DFT results

1. trigonal ordered Mg₀.₅Zn₀.₅O in P3m1, under an applied pressure of 15 GPa: DFT-PBE cell length a 3.219 Å, cell parameter along the c axis 4.947 Å, volumetric mass density 4.552 g/cm^3, average nearest-neighbour interatomic distance 1.931 Å, minimum distance from Mg to its nearest neighbors 1.920 Å, longest center-to-vertex distance in the Mg coordination polyhedron 1.942 Å
2. tetragonal GaFeMo in I4mm, +2.4% axial strain in the [001] direction: DFT-PBEsol (remark: doubtful) cell length a 2.808 Å, cell parameter along the c axis 9.901 Å, volumetric mass density 9.421 g/cm^3, average nearest-neighbour interatomic distance 2.499 Å, minimum distance from Ga to its nearest neighbors 2.481 Å, longest center-to-vertex distance in the Ga coordination polyhedron 3.064 Å
3. LaAu2Si2 in I4/mmm, -1% biaxial strain in the (001) plane: DFT-r2SCAN cell length a 4.327 Å, cell parameter along the c axis 10.34 Å, volumetric mass density 10.11 g/cm^3, average nearest-neighbour interatomic distance 2.632 Å, minimum distance from Au to its nearest neighbors 2.578 Å, longest center-to-vertex distance in the Au coordination polyhedron 2.578 Å; vs lab value: unstrained LaAu2Si2 (ThCr2Si2 type, I4/mmm): a = 4.337, c = 10.18 Å (X-ray powder diffraction)
4. trigonal Al₄Ir₂Ru₂Mo in P3m1, +1.5% axial strain in the [0001] direction: DFT-r2SCAN cell length a 4.062 Å, cell parameter along the c axis 10.64 Å, volumetric mass density 8.635 g/cm^3, average nearest-neighbour interatomic distance 2.490 Å, minimum distance from Mo to its nearest neighbors 2.491 Å, longest center-to-vertex distance in the Mo coordination polyhedron 2.686 Å
5. rhombohedral InCuC₂O₆ in R3̄, under biaxial strain of +0.75% in the (0001) plane: DFT-PBE cell length a 4.886 Å, cell parameter along the c axis 15.96 Å, volumetric mass density 4.505 g/cm^3, average nearest-neighbour interatomic distance 1.489 Å, minimum distance from In to its nearest neighbors 2.207 Å, longest center-to-vertex distance in the In coordination polyhedron 2.207 Å
6. rhombohedral Si₇C₃Ge₄ in R3m: DFT-PBE cell length a 3.566 Å, cell parameter along the c axis 62.83 Å, volumetric mass density 3.767 g/cm^3, average nearest-neighbour interatomic distance 2.111 Å, minimum distance from Ge to its nearest neighbors 2.293 Å, longest center-to-vertex distance in the Ge coordination polyhedron 2.400 Å
7. Li2BiNbO6 in R-3, +0.5% biaxial strain in the (0001) plane: DFT-PBE cell length a 5.292 Å, cell parameter along the c axis 14.40 Å, volumetric mass density 5.872 g/cm^3, average nearest-neighbour interatomic distance 1.995 Å, minimum distance from Bi to its nearest neighbors 2.139 Å, longest center-to-vertex distance in the Bi coordination polyhedron 2.139 Å
8. monoclinic ordered Ta₁.₅Nb₀.₅O₅ in Pm, under an applied pressure of 5 GPa: DFT-PBEsol cell length a 3.854 Å, b-axis lattice constant 3.805 Å, cell parameter along the c axis 12.88 Å, volumetric mass density 6.997 g/cm^3, average nearest-neighbour interatomic distance 1.891 Å, minimum distance from O to its nearest neighbors 1.802 Å
9. NaYAsBr in R3m, -2% biaxial strain in the (0001) plane: DFT (LDA) cell length a 4.041 Å, cell parameter along the c axis 20.96 Å, volumetric mass density 4.483 g/cm^3, average nearest-neighbour interatomic distance 2.820 Å, minimum distance from Y to its nearest neighbors 2.701 Å, longest center-to-vertex distance in the Y coordination polyhedron 3.030 Å
10. monoclinic HgCd₂MgSe₄ in Cm: DFT-PBEsol cell length a 14.23 Å, b-axis lattice constant 4.304 Å, cell parameter along the c axis 7.396 Å, volumetric mass density 5.701 g/cm^3, average nearest-neighbour interatomic distance 2.606 Å, β (conventional cell) 100.2 °
11. trigonal Nb₂Ni₂Mg₂O₉ in P3̄c1: PBE+U cell length a 5.202 Å, cell parameter along the c axis 14.11 Å
12. ilmenite-type NiMnO₃ in R3̄: DFT-PBEsol cell length a 4.854 Å, cell parameter along the c axis 13.38 Å, volumetric mass density 5.901 g/cm^3, average nearest-neighbour interatomic distance 1.882 Å, minimum distance from Mn to its nearest neighbors 1.866 Å, longest center-to-vertex distance in the Mn coordination polyhedron 1.944 Å; vs lab value: a = 4.905 Å (ilmenite, 298 K)
13. NbW in Cmmm, at 6 GPa: DFT-PBE cell length a 3.203 Å, b-axis lattice constant 4.518 Å, cell parameter along the c axis 4.567 Å, volumetric mass density 13.90 g/cm^3, average nearest-neighbour interatomic distance 2.769 Å, minimum distance from Nb to its nearest neighbors 2.769 Å
14. NiAs-type scandium monotelluride, under biaxial strain of +1% in the (0001) plane: DFT-PBEsol cell length a 4.083 Å, cell parameter along the c axis 6.861 Å, volumetric mass density 5.786 g/cm^3, average nearest-neighbour interatomic distance 2.915 Å, minimum distance from Te to its nearest neighbors 2.915 Å, longest center-to-vertex distance in the Te coordination polyhedron 2.915 Å; vs lab value: unstrained ScTe (NiAs type, P63/mmc): a = 4.12, c = 6.748 Å (298 K); unstrained ScTe (hexagonal, P63/mmc): density = 5.65 g/cm³ (298 K)
15. monoclinic ordered W₀.₇₅Mo₀.₂₅Si₂ in C2/m, -0.75% axial strain in the [010] direction: DFT-PBEsol cell length a 12.41 Å, b-axis lattice constant 3.176 Å, cell parameter along the c axis 8.459 Å, volumetric mass density 9.076 g/cm^3, average nearest-neighbour interatomic distance 2.592 Å, minimum distance from Si to its nearest neighbors 2.584 Å
16. monoclinic MoW₂Nb in P2/m: DFT-r2SCAN cell length a 2.764 Å, b-axis lattice constant 4.535 Å, cell parameter along the c axis 5.287 Å, volumetric mass density 14.17 g/cm^3, average nearest-neighbour interatomic distance 2.754 Å, β (conventional cell) 100.2 °